Simulation summary

DFT-r2SCAN gives AlLaPd₄Sc₂ [R-3m] a mean interband ε2 from 800 to 2500 nm of 49. r2SCAN+U gives F₆TlW [P-1] a hole mass (at 20° from [011]) of 6.7 m_e, a hole mass (at 22° from [11−1]) of 16 m_e and a hole mass (at 12° from [1−11]) of 28 m_e. r2SCAN+rVV10 gives Ca₆CuN [C2/m] a width of hyperbolic range of 0.00 eV and a mean interband ε2 from 800 to 2500 nm of 23. DFT-r2SCAN gives iron thioaluminate [I-42m] a mean Bader basin volume (Fe) of 13.3 Å³, a mean Bader basin volume (Al) of 5.3 Å³ and a mean Bader basin volume (S) of 30.6 Å³.